[r²SCAN+rVV10] Cs2SiH2Br4 [I4/mmm]: net magnetic moment = 0.0 μB/atom
[PBEsol] Cu₃Mg₄HfO₁₂ [Im3̄, cubic]: net magnetic moment = 0.1 μB/atom